Calculated properties

Cs2TeCl4I2 (I4/m) / HSE06 / calculated lowest direct bandgap: 2.605 eV / harmonic mean of the directional hole effective masses: 1.852 m0
orthorhombic AuLaPbSeTe₂ (Cmcm), at the lattice parameters of PbLaAgSeTe₂ / HSE06 / calculated lowest direct bandgap: 1.324 eV